First-principles data

Formula & Space group & System & experimental value & Functional & Result \\
\hline
Pd5Bi2 & C2/m & (20-1) surface & - & RPA, on RPBE's structures & RPA adsorption energy of CO -0.87 eV \\
monoclinic Na$_{3}$BO$_{3}$ (012) & P2$_{1}$/c, #14 & - & - & r2SCAN & surface energy per unit area 0.62 J m⁻² \\
Al2Ge2O7 & C2/c & - & - & r2SCAN & self-trapped hole (STH) binding energy 0.99 eV; self-trapped hole level depth 2.95 eV \\
Ta21Se4S5 & C2/m & - & - & r2SCAN+rVV10 & calculated energy band gap 0.00 eV \\
cubic LiSiB & F$\bar{4}$3m, #216 & - & - & r2SCAN & theoretical density 2.45 g/cc; energy relative to the most stable decomposition products 38 meV atom⁻¹; E$_{coh}$ 4.32 eV per atom \\
orthorhombic Al$_{2}$CS & Pna2$_{1}$, #33 & - & - & r2SCAN & bulk modulus 120 GPa \\
trigonal CaAl$_{2}$C$_{2}$ & P$\bar{3}$m1, #164 & - & - & r2SCAN+rVV10 & E$_{form}$ -0.37 eV per atom \\
Mn2SiO5 & Pnnm & - & - & HSE06 & calculated lowest direct bandgap 2.95 eV \\
monoclinic Hf$_{2}$O$_{3}$S & P2$_{1}$/c, #14 & - & - & r2SCAN & mean atomic volume 12.6 Å³ per atom \\
PbB2O4 & Pbcn & neutral O vacancy & - & r2SCAN & change in net magnetic moment per vacancy 0.00 Bohr magnetons \\
tetragonal Nb$_{3}$Au$_{2}$ (001) & I4/mmm, #139 & slab: large & - & RPBE & RPBE-calculated hydrogen adsorption energy ΔE_H* 0.09 eV; RPBE-calculated chlorine adsorption energy ΔE_Cl* -0.67 eV; ΔE_H* − ΔE_Cl* (RPBE) 0.76 eV \\
Ca2GaO2(BO3) & Ima2 & - & - & r2SCAN & E$_{form}$ -2.80 eV per atom \\
Li29Mg2O(CN2)15(NH2) & Cm & - & - & r2SCAN & calculated energy band gap 4.06 eV \\
spinel FeV$_{2}$O$_{4}$ & - & - & density 4.86 g/cm³ (spinel, X-ray density) & r2SCAN & theoretical density 5.01 g/cc \\
monoclinic SrPbV$_{2}$O$_{8}$ & C2/c, #15 & - & - & r2SCAN+U & calculated lowest direct bandgap 2.90 eV \\
Zr16N16H & P-6m2 & no spin & - & r2SCAN & mean atomic volume 11.8 Å³ per atom \\